Computed values

compound	space group	case	method	remark	result
hafnium nickel silicide (Hf2Ni3Si4)	Cmce	r2SCAN cell and atomic positions, with b > c > a	hybrid DFT (HSE06)	-	ballistic-limit conductance per cross-sectional area, current crossing the (001) plane 0.405 ×10¹⁵ S/m²; ballistic-limit conductance per cross-sectional area, current crossing the (100) plane 0.452 ×10¹⁵ S/m²; ballistic-limit conductance per cross-sectional area, current crossing the (010) plane 0.237 ×10¹⁵ S/m²; ballistic-limit conductance per cross-sectional area, current crossing the (110) plane 0.441 ×10¹⁵ S/m²; ballistic-limit conductance per cross-sectional area, current crossing the (101) plane 0.438 ×10¹⁵ S/m²; ballistic-limit conductance per cross-sectional area, current crossing the (011) plane 0.381 ×10¹⁵ S/m²
adsorbed SiH on the Si termination of C49-TiSi2(021) (indexed with a < c < b)	-	-	rev-vdW-DF2	this method missed its lab check	energy of formation from SiH4(g) and H2(g) -0.66 eV
gas-phase ligand-exchange reaction WF6 + Al(CH3)2Cl → WClF5 + Al(CH3)2F	-	-	PW6B95-D3(BJ)//ωB97X-D3(BJ)	not checked against measurements	enthalpy of reaction at 298 K 11.0 kJ/mol
product complex for SiCl(CH3)3 + Si(O)(OSiH3)3 → SiCl(CH2)(CH3)2 + Si(OH)(OSiH3)3 in the gas phase	-	doublet; second reactant: a molecular model of a non-bridging oxygen, which is an Si-O radical; surface modeled: silica	r²SCAN-D4//ωB97X-D3(BJ)	not checked against measurements	H_rel (298 K, separated reactants as zero) -109.4 kJ/mol
gaseous Pt(C2H4)(CO)2	-	name: dicarbonyl(ethylene)platinum	ωB97X-D3(BJ)	-	zero-point vibrational energy (ZPVE) 1.918 eV
a-InGaZnO (In:Ga:Zn = 2:1:2) with one O atom replaced by N	-	site: O, original coordination: 2 Zn (1.93, 1.93 Å) + 2 In (2.16, 2.22 Å), Fermi level: CBM, reference states: ½N2 and ½O2	HSE06 (relaxed in HSE06)	a learned potential made the glass; not checked against measurements, and a related check on crystals missed; one site in one model	defect formation energy, q = +1 5.87 eV; defect formation energy, q = 0 4.97 eV; defect formation energy, q = -1 3.93 eV
HF(ads) → F(ads) + H(ads) on Mo(321) with 10.8 F atoms per nm² preadsorbed	-	slab area 1.11 × 10⁻¹⁴ cm² per cell	harmonic transition-state theory on optB88-vdW//rev-vdW-DF2	the same calculation in rev-vdW-DF2 missed its lab check on clean surfaces' barriers; the barrier may be too high, as the path starts above the reactants' lowest state	log10(k1/s⁻¹), forward step, T = 200 °C 6.2; log10(k1/s⁻¹), forward step, T = 300 °C 7.3; log10(k1/s⁻¹), forward step, T = 400 °C 8.0; log10(k_rev/s⁻¹) at 300 °C, per site at unit coverages 2.2; decadic logarithm of the reactive sticking coefficient at 300 °C in the absence of blocking by the layer -4.9
the Σ33 (441)[1-10] symmetric tilt grain boundary in fcc Ag	-	-	DFT (r2SCAN)	this method missed its lab check; a lower structure may exist; may depend on the cell's size	grain boundary energy 0.476 J/m2; excess volume per unit area 0.24 Å